We ran r2SCAN meta-GGA on the (210) surface of Sc2Au in Pnma and found that its work function is 3.71 eV. We ran r2SCAN meta-GGA on lithium niobate-type magnesium titanium trioxide and found that its ρ is 3.92 g/cm^3, its formation energy ΔE_cp relative to the most competing phases is 21 meV per atom and its atomization energy per atom is 6.20 eV per atom. In the lab, MgTiO3 (R-3) shows a density of 3.85 g/cm³. When CaSb₂Te₄ in P1̄, triclinic is calculated with r2SCAN+rVV10, the mean atomic volume is 33.3 Å^3/atom. We ran r2SCAN+rVV10 on Al₃Se in R3̄m, rhombohedral and found that its ρ is 3.49 g/cm^3, its formation energy ΔE_cp relative to the most competing phases is 345 meV per atom, its atomization energy per atom is 3.55 eV per atom and its density of states at the Fermi energy is 0.28 per eV per atom.